An As dopant on a Zn site (AsZn) in wurtzstannite Cu2ZnSiSe4 (1 in 4) was studied in MACE-MPA-0 (machine-learned potential), where its substitution energy equals 2.34 eV.

Within HSEsol, a F dopant on an O site (FO) in Sr3NiPbO6 [#167] (1 in 24) is found to have a calculated widest DOS gap near the Fermi level E_F of 1.105 eV, a calculated energy gap between occupied and unoccupied states of 0.742 eV, a total spin moment m_s of the cell of 9 μB and a largest atomic spin magnetic moment of 1.693 μB.

Ta3W5 [#229] was studied in PBEsol, where its bulk modulus K equals 279 GPa.

A C dopant on a N site (CN) (site 1 of 8) in In2Ga3Al3N8 [#160] (3.12% C) was studied in PBEsol (remark: doubtful), where its total spin moment m_s of the cell equals 0.375 μB and its largest atomic spin magnetic moment equals 0.127 μB.

A (001)-oriented surface of Hf2CuSi4 [#63] (5.5 Å film) was studied in PET-OMAD-S (machine-learned potential), where its E_surf equals 1.98 J m-2.

ScAl2Si2 [#164] was studied in LDA, where its calculated band-gap energy equals 0.00 eV.

Within PBEsol+SOC, BaSr2Fe2SnO9 [#164] is found to have a magnetic moment per atom of 0.52 Bohr magnetons per atom.

A (11-20)-oriented surface of InBP2 [#156] (9.0 Å film) was studied in PBEsol, where its VBM depth below vacuum equals 4.82 eV.

HfSn2S2Te4 [Cm] was studied in r²SCAN+D3(BJ), where its D(E) averaged from about 0.4 eV below to about 0.4 eV above E_F equals 0.405 states/eV per atom.

CsCaHClF [#47] was studied in HSE06 (remark: doubtful: the cell and its end members may not have kept one structure), where its alloy formation enthalpy from the P4/mmm parent compounds CsCaHF2 and CsCaHCl2 equals 45.54 meV atom⁻¹.

Be4Hg2Zn2Te5Se3 [#8] was studied in MACE-MPA-0+D3(BJ) (machine-learned potential), where its formation energy equals -0.31 eV/atom.

Na2TiF6 [#162] was studied in WC (remark: doubtful: it includes the strain energy of another functional's geometry), where its formation energy equals -3.24 eV/atom.

A Pt dopant on a Co site (PtCo) in χ-WCo3 (1 in 18) was studied in PBEsol, where its D(E) averaged from about 0.4 eV below to about 0.4 eV above E_F equals 0.827 states/eV per atom, its spin polarization around the Fermi energy equals -4.95 %, its total spin moment m_s of the cell equals 4.414 μB and its largest atomic spin magnetic moment equals 0.360 μB.

TaTi2Ni3Al18 [#5] was studied in PBEsol, where its formation energy equals -0.28 eV/atom.

Within PBEsol, Co5GaAl4 [P4/mmm] is found to have a bulk modulus K of 196 GPa.

Within HSE06, Sc4RhGa3 [#123] (remark: doubtful: it includes the strain energy of another functional's geometry) is found to have a formation energy of -0.80 eV/atom.